Calculated properties

Within r²SCAN+rVV10, UCu₂Cs₂Se₄ (space group C2/m) is found to have a field gradient Vzz (Cs) of -9.24 ×10²¹ V/m², a field gradient's asymmetry (Cs) of 0.02, a quadrupole coupling size (Cs) of 0.766 MHz, a highest NQR line (Cs) of 0.164 MHz, a field gradient Vzz (Cu) of -1.45 ×10²¹ V/m² and a field gradient's asymmetry (Cu) of 0.64.
SrLiP (space group P6̄m2) was studied in r2SCAN, where its r2SCAN gap without the coupling equals 1.16 eV.
Within r²SCAN+rVV10, C₂₄H₁₈CuN₂O₈ (space group P1̄) is found to have a formation energy of -0.3 eV/atom.
Within r²SCAN+rVV10 shifted to the HSE06 gap, Mg₄GeSe₆ (space group Cc) is found to have a refractive index at 589 nm (nearly perpendicular to the ab plane) of 2.43, a refractive index at 589 nm (along b) of 2.48 and a refractive index at 589 nm (at 7° from a) of 2.48.